Q: What does DFT-r2SCAN give for KGaH2 [Pnma]?
A: The occupation n_3p per K atom is 6.0, the occupied K 3p band center relative to the valence band maximum is -14.98 eV, the occupation n_4s per Ga atom is 1.0, the occupied Ga 4s band center relative to the valence band maximum is -7.17 eV, the occupation n_4p per Ga atom is 2.4 and the occupied Ga 4p band center relative to the valence band maximum is -2.89 eV.

Task: estimate the DFT-r2SCAN result for MgAgZn3 [P2_1/m].
Answer: Re εr at 633 nm wavelength -17 and optical dielectric constant (imaginary part, 633 nm) 25